Calculated properties

r2SCAN + SOC + Boltzmann transport with a constant relaxation time gives Ir₃La₇ (P6₃mc, #186) (after r2SCAN structural relaxation) (remark: the same calculation in r2SCAN missed its lab check on Hall coefficients for a constant mean free path) an ordinary R_H (B ∥ a, B → 0, 295 K) of 6.88 ×10⁻¹⁰ m³/C, an ordinary weak-field Hall coefficient at 295 K with the field along the c axis (negative for electron-like carriers) of -5.95 ×10⁻¹⁰ m³/C and an orientationally averaged weak-field ordinary Hall coefficient at 295 K of 2.60 ×10⁻¹⁰ m³/C.
LAK + Boltzmann transport with a constant mean free path gives Al₂Nb₃C (P4₁32, #213) (after r2SCAN structural relaxation) (remark: the same calculation in r2SCAN missed its lab check) an ordinary low-field Hall coefficient R_H at 295 K (negative for electrons) of -11.8 ×10⁻¹⁰ m³/C.